With SOGGA, we obtain for orthorhombic Ni<sub>5</sub>Mn<sub>3</sub> in Cmmm, orthorhombic (+2% uniaxial deformation along [010]) a net magnetization of 1.65 μ_B/atom.

With DFT-HSE06, we obtain for monoclinic YAgS<sub>2</sub>O<sub>8</sub> in C2/m, monoclinic a calculated minimum direct band gap of 5.717 eV and an optical transition energy (median) of 13.45 eV.